DFT results

Si₀.₅Ge₀.₅(100)-(2×1) with two H per dimer, one on each atom, compared with amorphous SiO₂ at 4.1 OH per nm², initial uptake of tricarbonyl(trimethylenemethane)ruthenium with no inhibitor, precursor partial pressure 10 Pa; transition-state theory on rev-vdW-DF2//r²SCAN+rVV10 (no better than guessing on published processes) (remark: this method missed its lab check on sticking probabilities; first steps on ideal surfaces, not a film's selectivity; one patch of a glass that a learned potential made; the reference surface relaxed to a lower form; the slab has a lower form; this approach missed its lab check on selectivity; uptake on H-terminated SiGe is rough); log10(rate on H-terminated SiGe / rate on SiO₂) at 150 °C -7.4